{"formula": "adsorbed WOF2 on W(110)", "xc": "rev-vdW-DF2", "minimum W-W bond length between adsorbate and surface [angstrom]": 2.55, "minimum adsorbate–surface F–W distance [angstrom]": 2.10, "minimum adsorbate–surface O–W distance [angstrom]": 1.97, "d_max(W-F) within the adsorbate [angstrom]": 2.12, "length of the W–O bond in the adsorbed state [angstrom]": 1.86}